First-principles data

Calculations on K6Na3GaP4 (space group No. 194) with r²SCAN+rVV10 yield a hole mass (along c) of 0.42 m_e.
Calculations on AgBiO2 (space group P63/mmc) with DFT-r2SCAN yield a hole mass (in the ab plane) of 1.6 m_e and a hole mass (along c) of 0.89 m_e.